First-principles data

| compound | system | theory | remark | result |
|---|---|---|---|---|
| hydroxylated monoclinic HfO2(-111), with 2.3 terminal OH and 2.3 bridging OH per nm² | surface Hf atom (bonded to 6 O, and to O of the adsorbate; 1.6 Å below the adsorbate-free surface's top heavy atom; one of 2 alike) beside the adsorbed product of the step O-H* + MoO2Cl2 → O-MoO2Cl* + HCl, coverage 0.76 per nm² | PBEsol ΔSCF on r2SCAN+rVV10 geometries | its lab check passed, but had no case like this; its calibration, in a metal, may not carry over; the product may have lower forms; less sure for a transition metal in a compound | hafnium 4f7/2 ionisation energy referred to the adsorbate-free surface's vacuum level after calibration against a single measured line 21.12 eV |
| clean α-Al₂O₃(0001) slab | Hf atom (in Cl2Hf; bonded to 2 Cl, and to 4 O of the surface) of the adsorbed product of the step HfCl3* → HfCl2* + Cl* (earlier: HfCl4 dissociates at its bond to Cl), surface concentration Γ = 0.73 nm⁻² | r2SCAN ΔSCF on r2SCAN+rVV10 geometries | its lab check passed, but had no case like this; its calibration, in a metal, may not carry over; the product may have lower forms; less sure for a transition metal in a compound | hafnium 4f7/2 ionisation energy referred to the adsorbate-free surface's vacuum level after calibration against a single measured line 22.56 eV |
| β-Si₃N₄(0001) surface with 6.0 NH₂ and 6.0 NH groups per nm² | Hf atom (in C7H14HfN3; bonded to 3 N and 5 C, and to N of the surface) of the adsorbed product of the step N-Hf(C5H5)(NMe2)2* + N2H4 → N-Hf(C5H5)(NMe2)(NHNH2)* + HNMe2 (earlier: HfCp(NMe2)3 binds at N-H and loses NMe2 as HNMe2), surface concentration Γ = 0.67 nm⁻² | HSE06 ΔSCF on r2SCAN+rVV10 geometries | its lab check passed, but had no case like this; its calibration, in a metal, may not carry over; the product may have lower forms; less sure for a transition metal in a compound | hafnium 4f7/2 ionisation energy referred to the adsorbate-free surface's vacuum level after calibration against a single measured line 19.61 eV |
| silanol-terminated SiO₂ (α-cristobalite, (101) face) with 4.9 single ≡Si–OH sites per nm² | Hf atom (in Cl3H3HfO4Ta; bonded to 2 O and 3 Cl, and to O of the surface) of the adsorbed product of the step Ta-O-H* + HfCl4 → Ta-O-HfCl3* + HCl (earlier: TaCl5 binds at O-H and loses Cl as HCl, then H2O replaces the grafted group's Cl with OH, releasing HCl (four times)), surface concentration Γ = 0.61 nm⁻² | HSE06 ΔSCF on r2SCAN+rVV10 geometries | its lab check passed, but had no case like this; its calibration, in a metal, may not carry over; the product may have lower forms; less sure for a transition metal in a compound | hafnium 4f7/2 ionisation energy referred to the adsorbate-free surface's vacuum level after calibration against a single measured line 22.91 eV |
| clean (110) surface of tungsten | Hf atom (in C10H10Hf; bonded to 8 C, and to 4 W of the surface) of reacted HfCp2Me2 (split into C10H10Hf (on W) and 2 × CH3 (on W)), surface concentration Γ = 0.88 nm⁻² | PBEsol ΔSCF on r2SCAN+rVV10 geometries | its lab check passed, but had no case like this; its calibration, in a metal, may not carry over; other products may be lower; less sure for a transition metal in a compound | Hf 4f7/2 binding energy (referenced to the Fermi level, calibrated to one measured line) 14.67 eV |
| H-terminated Si₀.₅Ge₀.₅(100)-(2×1) (one H per dimer atom) | Hf atom (in Cl3Hf; bonded to 3 Cl, and to Si of the surface) of the adsorbed product of the step Si-H* + HfCl4 → Si-HfCl3* + HCl, surface concentration Γ = 0.82 nm⁻² | r2SCAN ΔSCF on r2SCAN+rVV10 geometries | its lab check passed, but had no case like this; one random arrangement of the alloy; its calibration, in a metal, may not carry over; the product may have lower forms; less sure, as electrons probably drifted into a level that the hole pulls down; less sure for a transition metal in a compound | hafnium 4f7/2 ionisation energy referred to the adsorbate-free surface's vacuum level after calibration against a single measured line 21.48 eV |
| pristine (101̄0)-oriented slab of wurtzite-phase ZnO | Hf atom (in Cl2Hf; bonded to 2 Cl, and to 4 O of the surface) of the adsorbed product of the step HfCl3* → HfCl2* + Cl* (earlier: HfCl4 dissociates at its bond to Cl), surface concentration Γ = 0.75 nm⁻² | HSE06 ΔSCF on r2SCAN+rVV10 geometries | its lab check passed, but had no case like this; its calibration, in a metal, may not carry over; the product may have lower forms; less sure for a transition metal in a compound | hafnium 4f7/2 ionisation energy referred to the adsorbate-free surface's vacuum level after calibration against a single measured line 21.91 eV |
| clean (110) surface of molybdenum | Hf atom (bonded to 4 Cl, and to 4 Mo of the surface) of intact adsorbed HfCl4, surface concentration Γ = 0.89 nm⁻² | PBEsol ΔSCF on r2SCAN+rVV10 geometries | its lab check passed, but had no case like this; its calibration, in a metal, may not carry over; less sure for a transition metal in a compound | Hf 4f7/2 binding energy (referenced to the Fermi level, calibrated to one measured line) 15.07 eV |